Simulation summary

compound	case	method	remark	result
bare W(110)	reaction Hf(NEtMe)4 → Hf(NEtMe)3* + NEtMe* (Hf(NEtMe)4 = tetrakis(ethylmethylamido)hafnium) at a full inhibitor layer of 3-hexyne (bound by hexyne → C6H9* + ½ H2; 3.4 per nm²), less one molecule per cell,, 1.48 nm² cell, gas at 10 Pa	transition-state theory on optB88-vdW//r2SCAN+rVV10	not checked against measurements; from a constrained structure, not a true saddle; with estimated vibrations	common logarithm of the forward reaction rate coefficient (per second, from the adsorbed state) at 250 °C -40.6
amorphous Al2O3 with 7.2 OH per nm²	reaction C3H7Cl2OSi* + H2 → C3H8Cl2OSi + H* at a full inhibitor layer of trichloro(propyl)silane (bound by Si(nPr)Cl3 + H* → SiC3H7Cl2* + HCl; 2.7 per nm²), 1.11 nm² cell, gas at 10 Pa	transition-state theory on rev-vdW-DF2//r2SCAN+rVV10	r2SCAN+rVV10 missed its lab check on layers' densities and losses; one patch of a glass that a learned potential made; the slab has a lower form; with estimated vibrations	common logarithm of the forward reaction rate coefficient (per second, from the adsorbed state) at 250 °C -10.9
amorphous HfO2 with 6.7 OH/nm²	reaction HfCp(NMe2)3 → HfCp(NMe2)3* (between the inhibitors; HfCp(NMe2)3 = (cyclopentadienyl)tris(dimethylamido)hafnium) at a full inhibitor layer of 1,3-dimethylimidazol-2-ylidene (bound by IMe + H* → C5H9N2*; 0.8 per nm²), 1.19 nm² cell, gas at 10 Pa	transition-state theory on HSE06-D3(BJ)//r2SCAN+rVV10	not checked against measurements; from a constrained structure, not a true saddle; one patch of a glass that a learned potential made; the top may be a constrained point on the way into the layer; with estimated vibrations	common logarithm of the forward reaction rate coefficient (per second, from the adsorbed state) at 250 °C 8.9
amorphous Si3N4 with 4.3×10¹⁴ cm⁻² NH2 and 4.3×10¹⁴ cm⁻² NH	reaction WF6 → WF5* + F* at a full inhibitor layer of acetylacetone (enol) (bound by Hacac + NH2* → C5H7O2* + NH3; 3.4 per nm²), less one molecule per cell,, 1.16 nm² cell, gas at 10 Pa	transition-state theory on rev-vdW-DF2//r2SCAN+rVV10	not checked against measurements; an unconfirmed saddle; its edge-sharing tetrahedra may be unusually reactive; one patch of a glass that a learned potential made; the slab has a lower form; with estimated vibrations	common logarithm of the forward reaction rate coefficient (per second, from the adsorbed state) at 400 °C 0.0
amorphous SiO2 with 4.1 OH per nm²	reaction [C2H3O2]* + Ru(EtCp)(NC4H4) → EtCp* + [C2H3O2]Ru(NC4H4) (Ru(EtCp)(NC4H4) = (ethylcyclopentadienyl)(pyrrolyl)ruthenium) at a full inhibitor layer of acetic acid (bound by AcOH + OH* → C2H3O2* + H2O; 3.4 per nm²), less one molecule per cell,, 1.45 nm² cell, gas at 10 Pa	transition-state theory on rev-vdW-DF2//r2SCAN+rVV10	not checked against measurements; from a constrained structure, not a true saddle; one patch of a glass that a learned potential made; the slab has a lower form; with estimated vibrations	common logarithm of the forward reaction rate coefficient (per second, from the adsorbed state) at 250 °C -21.3
pristine Ru(0001)	reaction Ti(NMe2)4 → Ti(NMe2)3* + NMe2* (Ti(NMe2)4 = tetrakis(dimethylamido)titanium) at a full inhibitor layer of butanethiol (bound by BuSH → C4H9S* + ½ H2; 5.7 per nm²), 1.57 nm² cell, gas at 10 Pa	transition-state theory on rev-vdW-DF2//r2SCAN+rVV10	not checked against measurements; a surface atom is drawn up, over an unknown barrier; from a constrained structure, not a true saddle; the top may be a constrained point on the way into the layer; with estimated vibrations	common logarithm of the forward reaction rate coefficient (per second, from the adsorbed state) at 250 °C -63.1
pristine Cu(111)	reaction [C2H3O2]* + HfCl4 → Cl* + [C2H3O2]HfCl3* at a full inhibitor layer of acetic acid (bound by AcOH → C2H3O2* + ½ H2; 6.7 per nm²), 1.48 nm² cell, gas at 10 Pa	transition-state theory on optB88-vdW//r2SCAN+rVV10	not checked against measurements; with estimated vibrations	common logarithm of the forward reaction rate coefficient (per second, from the adsorbed state) at 250 °C 7.8
clean TiN(100)	reaction IMe → C5H8N2* (in which its C bonds to the surface's N; IMe = 1,3-dimethylimidazol-2-ylidene), 1.16 nm² cell, gas at 10 Pa	transition-state theory on rev-vdW-DF2//r2SCAN+rVV10	this method missed its lab check on sticking probabilities	common logarithm of the forward reaction rate coefficient (per second, from the adsorbed state) at 250 °C 4.5
bare Mo(110)	reaction [C4H4N]* + MoCl5 → Cl* + [C4H4N]MoCl4* at a full inhibitor layer of pyrrole (bound by pyrrole → C4H4N* + ½ H2; 4.6 per nm²), 1.54 nm² cell, gas at 10 Pa	transition-state theory on rev-vdW-DF2//r2SCAN+rVV10	not checked against measurements; an unconfirmed saddle; each molecule is taken to wait as the bound ion; the adsorbed precursor is ionized, so this holds only at about one per cell; with estimated vibrations	common logarithm of the forward reaction rate coefficient (per second, from the adsorbed state) at 400 °C 0.6